AlAs [F-43m], recoiling Al atom, bonded to 4 As, 144-atom cell at 0 K, kicked along [-1 -0.72 0.65], 11° from pointing at a bonded neighbour, on a line that passes 0.5 Å from the As atom 2.4 Å ahead, one trajectory after a recoil of 22.6 eV by r²SCAN molecular dynamics => number of Al lattice sites left unoccupied 0.00, number of As lattice sites left unoccupied 1, final count of defect atoms (interstitials + shifted atoms + antisites) 2, N_repl (same-species replacements) 0.00, final PKA displacement 0.3 Å